DFT results

crystal & space group & functional & result \\
\hline
barium zinc tin fluoride (BaZnSn2F8) & P-1 & r²SCAN+rVV10 & zz component of the Ba electric-field-gradient tensor in its principal axis system 7.77 ×10²¹ V/m²; EFG asymmetry parameter η at the Ba site 0.81; absolute value of eQV_zz/h at the barium nucleus 44.4 MHz; position of the highest-frequency peak in the barium NQR spectrum 24.5 MHz; zz component of the Zn electric-field-gradient tensor in its principal axis system 11.3 ×10²¹ V/m²; EFG asymmetry parameter η at the Zn site 0.33 \\
LiAc2NbO6 & P21/c & r²SCAN+SOC & SOC-induced valence-band spin splitting 0.00 meV; k-linear spin-splitting coefficient of the valence band 0.00 eV Å; energy separation of the spin-split conduction bands 0.00 meV; k-linear conduction-band spin-splitting coefficient 0.00 eV Å \\